{"formula": "surface reaction HCOO_ads → CO2_ads + H_ads on Rh(111) with 11.9 × 10¹⁴ cm⁻² of preadsorbed F", "case": "in-plane cell area 1.01 nm²", "xc": "rev-vdW-DF2", "remark": "this method missed its lab check on clean surfaces' barriers; the barrier may be too high, as the path starts above the reactants' lowest state; the saddle is mainly another motion than the bond's breaking; it binds differently on the clean surface", "energy of the transition state less that on the clean surface, both relative to the gas [eV]": 1.31}
{"formula": "OH(ads) → H(ads) + O(ads) on Ru(10-15) with 8.9 O atoms per nm² preadsorbed", "case": "in-plane cell area 1.35 nm²", "xc": "r2SCAN+rVV10//rev-vdW-DF2", "remark": "the same calculation in rev-vdW-DF2 missed its lab check on clean surfaces' barriers; the barrier may be too high, as the path starts above the reactants' lowest state; the layer rearranges into a higher form than its reference, and a lower one may exist; the search may have missed a lower arrangement of the layer", "energy of the transition state less that on the clean surface, both relative to the gas [eV]": 1.27}